{"compound": "corundum (alumina)", "system": "interstitial Fe atom, charge +1, spin 3/2, about Ci symmetry, nucleus: Al with 6 O at 1.84 to 1.98 Å, 3.69 Å from the atom with the most spin, mean of 2 alike", "method": "HSE06 hybrid DFT", "remark": "the isotropic part lacks core polarization", "isotropic hyperfine parameter a for ²⁷Al [MHz]": 1.05, "²⁷Al dipolar hyperfine coupling b (A_∥ = a_iso + 2b) [MHz]": 0.43}
{"compound": "aluminum nitride", "system": "C atom occupying an Al lattice site, charge 0, spin 1/2, about Cs symmetry, nucleus: Al with 4 N at 1.85 to 1.99 Å, 3.06 Å from the atom with the most spin, mean of 2 alike", "method": "DD-PBE0 on HSE06 geometries", "remark": "the isotropic part lacks core polarization", "isotropic hyperfine parameter a for ²⁷Al [MHz]": 14.9, "²⁷Al dipolar hyperfine coupling b (A_∥ = a_iso + 2b) [MHz]": 1.43}